parallel bilayer WSi2N4 at the midpoint between the AbBcBbA BcCaCcB and AbBcBbA CaAbAaC stackings, at -2% biaxial strain, sites lettered from the bottom, anions in capitals / HSE06-D3(BJ) on r2SCAN+rVV10 geometries (remark: not checked against measurements; sensitive to the layer spacing, which this method didn't relax) / relative stacking energy (reference: AbBcBbA BcCaCcB) 15.99 meV per unit cell